Simulation summary

According to HSE06 with independent particles, brownmillerite (tetracalcium aluminoferrite) (wavelength: 589) has an absorption coefficient α at λ = 589 nm from the HSE06 band structure of 0 per μm, a HSE06 high-frequency dielectric constant in the independent-particle approximation of 3.46 and a HSE06 Abbe number of 26.1. At the HSE06 with independent particles level, RbAlF4 (P4/mbm) (wavelength: 589) shows an absorption coefficient α at λ = 589 nm from the HSE06 band structure of 0 per μm, a HSE06 high-frequency dielectric constant in the independent-particle approximation of 1.98 and a HSE06 Abbe number of 133.5.